First-principles data

(112̄8)-oriented RhEr₂As₂ surface in P6₃/mmc, no. 194
functional: r2SCAN+rVV10
work function φ: 4.10 eV

(311)-oriented cubic Laves phase Ni₂Sc surface, no spin
functional: DFT (r2SCAN)
work function φ: 3.91 eV

(101̄7)-oriented CdAgPt₂ surface in R3̄m, no. 166
functional: r2SCAN+rVV10
work function φ: 4.64 eV

(112̄4)-oriented PtTe surface in P6₃/mmc, no. 194
functional: DFT (r2SCAN)
work function φ: 4.81 eV

(123̄2)-oriented Ti₇C₆ surface in R3̄, no. 148
functional: DFT-PBEsol
work function φ: 4.08 eV

(001)-oriented Au₂Ta₉ surface in P4/nmm, no. 129
functional: DFT (r2SCAN)
work function φ: 4.86 eV

(0001)-oriented V₁₇TmB₃₆ surface in P6/mmm, no. 191
functional: DFT-PBEsol
work function φ: 3.44 eV

(101)-oriented Ta₁₂Na₅N₂₀ surface in C2/m, no. 12
functional: DFT (r2SCAN)
work function φ: 3.45 eV

(101̄3)-oriented IrNiSb surface in P6₃/mmc, no. 194, no spin
functional: DFT (r2SCAN)
work function φ: 4.62 eV

(001)-oriented PtIr₂MgGe₂ surface in Pnma, no. 62
functional: DFT (r2SCAN)
work function φ: 4.07 eV

(213̄1)-oriented CoFe₃Sc₂ surface in R3̄m, no. 166
functional: DFT (r2SCAN)
work function φ: 3.46 eV

LuMg2Rh2 in I4/mmm, (001) surface
functional: DFT (r2SCAN)
work function φ: 3.07 eV